Computed values

bare Ru(0001) versus amorphous TiO2 with 4.1 OH per nm², initial uptake of dicarbonyl(cyclopentadienyl)(ethyl)ruthenium with no inhibitor, precursor at 10 Pa
functional: transition-state theory on optB88-vdW//r²SCAN+rVV10 (no better than guessing on published processes)
remark: r2SCAN+rVV10 missed its lab check on sticking probabilities; first steps on ideal surfaces, not a film's selectivity; one patch of a glass that a learned potential made; this approach missed its lab check on selectivity; uptake on Ru(0001) may be too high
log10 of the relative uptake rate on Ru(0001) versus TiO$_{2}$ at 150 °C: 4.3
log10 of the relative uptake rate on Ru(0001) versus TiO$_{2}$ at 250 °C: 4.6
log10 of the relative uptake rate on Ru(0001) versus TiO$_{2}$ at 350 °C: 4.7